Simulation summary

Calculations on ordered Sr₀.₅Ca₀.₅O₂ (C2) with DFT (r2SCAN) yield a magnetic moment of 0.00 μ_B/atom.
With hybrid DFT (HSE06), we obtain for Sr₆CaSn(BO₃)₆ (R3̄) an average volume per atom of 12.7 Å3/atom.
Calculations on MnNi₅ (P4/mmm) with r2SCAN, with independent particles yield a thin-film extinction coefficient (k) at λ = 365 nm of 3.26 and a Re(ñ) of the film at 365 nm of 1.72.
Calculations on the (011) face of MgV₂O₅ (Cmcm) with r2SCAN+rVV10 yield a workfunction of 5.28 eV.
With an optimally tuned hybrid with spin-orbit coupling, we obtain for MgBeTe₂ (I4̄2d) a calculated VBM–CBM gap of 3.17 eV.
With derived from AMSET without the carriers' screening of phonons (r2SCAN's bands fitted to HSE06's, with spin-orbit coupling), and from the phonons' Boltzmann equation (r2SCAN+rVV10), we obtain for Ag₂In₂TeS₃ (C2) a ZT_max (n-type, T = 600 K, κph scaled from 300 K) of 0.65.
With DFT (r2SCAN), we obtain for the (043) face of Fe₃Al₂Si₄ (Cmcm) (no spin) an E_surf of 2.11 J/m².
Calculations on the (101̄) face of ordered In₀.₅Ga₁.₅O₃ (Cm) with DFT (r2SCAN) (remark: may be polar) yield an E_surf of 0.89 J/m².
Calculations on scandium monosilicide (Pnma) with DFT (r2SCAN) yield an rms Fermi velocity of 4.60 10⁵ m/s, an unscreened plasma frequency along a of 2.31 eV, an unscreened plasma frequency along b of 5.33 eV and a c-axis plasma energy ħω_p of 2.73 eV.
With DFT (r2SCAN), we obtain for Ca2Ir2O7 (Fd-3m) an average volume per atom of 12.0 Å3/atom.
Calculations on Ag₂HgGeSeS₃ (Pc) (wavelength: 940, thickness: 600, diameter: 5, bias: 1.2, gap: HSE06, bands: hse06) with a photodiode's simulation (drift-diffusion, with HSE06's gap and carriers and r2SCAN+rVV10's spectrum) yield a quantum efficiency η at λ = 940 nm of 0.00 % and a bandwidth-efficiency product of 0.00 GHz.
With r2SCAN+rVV10, we obtain for Y₃Te₄ (C2/m) a lowest principal plasma energy of 2.34 eV, a median-to-maximum ratio of the plasma frequencies along the three principal axes of 0.95, a planar-surface αs of 69 %, a light transmittance τv of a layer of thickness 10 nm under daylight illumination of 63 %, a localised surface plasmon Q factor (−ε1/ε2) for 633 nm light of 0.00 and a 633 nm reflectivity of 23 %.
Calculations on YCo₃B₂ (P6/mmm) with DFT (r2SCAN) yield a density of 7.40 g/cm3, a signed distance to the hull of all other phases (positive above) of 34 meV/atom, a cohesive energy of 5.52 eV atom⁻¹ and a density of states at the Fermi level of 0.32 per eV per atom.
With DFT (PBEsol), we obtain for La₃TiO (Pm3̄m) an incompressibility of 66 GPa.
Calculations on NaSbP₂Se₆ (P2₁) with HSE06, with r2SCAN's spin-orbit correction yield a calculated band gap energy Eg of the photodiode material of 2.21 eV.
With a thermal average over PBEsol's bands (fitted to HSE06's), we obtain for silver sulphide (Cmcm) an electron conductivity effective mass (HSE06) of 0.548 m_0.